Calculated properties

r²SCAN predicts that hexagonal C2SSc4Sn (P-6m2) has an abs(CQ) for S of 3.86 MHz and a highest NQR transition frequency for S of 1.93 MHz.

r²SCAN gives tetragonal As2NiPdSr (I4/mmm) a volume of 18.4 Å³ per atom.

r2SCAN+rVV10 gives monoclinic AgF2O (C2) a C44 of 21.2 GPa, a C55 of 2.7 GPa, a C66 of 7.9 GPa, a C15 of 0.6 GPa, a C25 of 0.0 GPa and a C35 of -5.0 GPa.

r²SCAN gives trigonal Cu4Ti2Zn3 (P-3m1) a volume of 13.2 Å³ per atom.

r2SCAN+rVV10 predicts that Pb2AcPaSe6 (R3) has an energy above hull (E_hull) of 83 meV per atom, an E_coh of 4.64 eV atom⁻¹, a theoretical density of 6.86 g cm⁻³ and a spin-orbit-corrected formation energy per atom of -1.284 eV atom⁻¹.

r²SCAN gives orthorhombic Ga3SiY3 (Imm2) a spontaneous magnetization of 0.052 T and a spin polarization at EF of 8 %.

r2SCAN+rVV10 gives monoclinic Nb2S6Ti (C2/m) a mean Bader basin volume V_Bader of Ti of 8.8 Å^3, a mean Bader basin volume V_Bader of Nb of 12.1 Å^3 and a mean Bader basin volume V_Bader of S of 23.6 Å^3.

r²SCAN predicts that tetragonal LaO4RhSr (I4mm) has a wavelength of the reflectance dip of 410 nm and a dip reflectivity R_dip of 16 %.

r²SCAN predicts that rhombohedral ordered SnAs0.5P0.5 (R-3m) has a C11 of 135 GPa, a C12 of 42.4 GPa, a C13 of 52.6 GPa, a C33 of 125 GPa, a C44 of 56.4 GPa and a C14 of 14.3 GPa.

r²SCAN gives orthorhombic Mo5P2Si (Immm) a volume of 14.7 Å³ per atom.

r²SCAN predicts that tetragonal Pt4Sn (I4/m) has a DOS at EF of 0.63 per eV per atom.

r²SCAN gives tetragonal Fe2NbSc (P4/mmm) an average interband dielectric loss factor ε″ over the 800–2500 nm band of 39.

r²SCAN gives tetragonal Mg3Rh4Ti (P4/mmm) a modulus of rigidity of 75.1 GPa, a tensile modulus of 193 GPa, a Poisson ratio (ν) of 0.28, a theoretical density of 7.57 g cm⁻³, a bulk modulus of 148 GPa and a universal anisotropy of 0.02.

r²SCAN gives tetragonal scandium digermanide (I4_1/amd) a mean Bader effective charge QB of Sc of 1.51 e and a mean Bader effective charge QB of Ge of -0.75 e.

r2SCAN+U shifted to the HSE06 gap gives CdFeF5 (C2/c) a direct absorption edge (α = 1 μm⁻¹) of 4.90 eV, a theoretical optical absorption onset relative to Eg of 0.33 eV, a direct absorption edge (α = 10 μm⁻¹) of 5.99 eV, a direct optical absorption coefficient α at λ = 589 nm of 0.00 per μm and a theoretical maximum power conversion efficiency of a 0.5 μm thick solar cell from direct absorption of 0.0 %.

r2SCAN+rVV10 predicts that YAgSe2 (R-3m) has an in-plane (ab) electron effective mass of 0.92 m_e and an electron effective mass me* along the c direction of 0.15 m_e.

r²SCAN gives triclinic CuF8InNa2 (P-1) an energy spacing of the two uppermost valence bands of 0.09 eV.

r²SCAN gives Sc4GaSnC2 (P-6m2) a bare conduction-electron plasma energy Ep of 4.49 eV, an unscreened plasma energy (minimum over polarisation directions) of 0.27 eV, a position of the lowest plasmon resonance of 12.95 eV, a quasi-static Q_LSPR (−ε1/ε2) at 633 nm of 0.04, a solar-weighted absorptance of an optically thick sample of 47 % and a visible transmittance T_vis at a film thickness of 10 nm of 34 %.

r2SCAN+U predicts that monoclinic Ba3Hf2O9V (C2/m) has an electric field gradient (EFG) Vzz at hafnium nuclei of 7.35 ×10²¹ V/m², a (Vxx − Vyy)/Vzz at the Hf site of 0.07, an abs(CQ) for Hf of 599 MHz, a highest NQR transition frequency for Hf of 128 MHz, an electric field gradient (EFG) Vzz at vanadium nuclei of 4.21 ×10²¹ V/m² and a (Vxx − Vyy)/Vzz at the V site of 0.01.

r²SCAN gives SrRh2Cu3 (Cmcm) a first-neighbor distance r(Rh–Cu) of 2.51 angstrom, a shortest Cu–Cu distance of 2.54 angstrom and a first-neighbor distance r(Sr–Cu) of 3.03 angstrom.

r2SCAN+U predicts that trigonal Cs3F9Ni2Tl (P-3m1) has a m* of holes parallel to the (001) plane of 7.5 m_e.

r²SCAN predicts that Y3Pd4Si4 (Immm) has an Y 4d PDOS at EF (states/eV/Y atom) of 0.76, a Pd 4d PDOS at EF (states/eV/Pd atom) of 0.29 and a Si 3p PDOS at EF (states/eV/Si atom) of 0.47.

r²SCAN predicts that tetragonal AmCu2F8Na (I422) has an E(VB) − E(VB−1) in the spin channel of the valence-band maximum of 0.00 eV and a separation of the valence-band edges of the two spin channels of 1.67 eV.

r²SCAN predicts that tetragonal B2CuRh5Sc2 (P4/mbm) has a ΔEf of -0.78 eV atom⁻¹.

r2SCAN+rVV10 gives C6H8FNO2 (P41) an energy above hull (E_hull) of 366 meV per atom, an E_coh of 4.55 eV atom⁻¹ and a theoretical density of 1.67 g cm⁻³.

r2SCAN+rVV10 predicts that monoclinic CoPd2Se6 (C2/m) (remark: elastically unstable) has a C44 of 32.2 GPa, a C55 of 10.7 GPa, a C66 of -7.6 GPa, a C15 of -0.8 GPa, a C25 of -18.2 GPa and a C35 of -11.6 GPa.

r2SCAN+rVV10 gives cubic AgSc5Se8 (F-43m) a silver 4d occupation number per atom of 9.8, a normalized first moment of the occupied Ag 4d projected density of states about the VBM of -3.00 eV, a scandium 3d occupation number per atom of 1.6, a selenium 4p occupation number per atom of 4.8 and a normalized first moment of the occupied Se 4p projected density of states about the VBM of -2.26 eV.

r2SCAN+rVV10 predicts that monoclinic La4S8Y3 (C2/m) has a bulk modulus B0 of 78 GPa.

r2SCAN+rVV10 gives orthorhombic B2BeH6 (Ibam) an energy above hull (E_hull) of 41 meV per atom, an E_coh of 3.49 eV atom⁻¹ and a theoretical density of 0.81 g cm⁻³.

HSE gives monoclinic ordered GeTe0.2Se0.8 (C2/m) a theoretical energy gap of 0.34 eV.

r²SCAN gives 121Sb Mössbauer spectroscopy of monoclinic GaSb2Ti8 (C2/m) an isomeric shift of Sb referred to InSb of 1.91 mm/s, a Mössbauer quadrupole coupling of antimony of -2.67 mm/s, an electric field gradient (EFG) Vzz at antimony nuclei of 6.10 ×10²¹ V/m² and a (Vxx − Vyy)/Vzz at the Sb site of 0.24.

r2SCAN+rVV10 predicts that triclinic C14H14O3P2S (P-1) has a hole effective mass mh* at 10° from [100] of 7.0 m_e and an effective mass of holes at 18° to the b-axis of 13 m_e.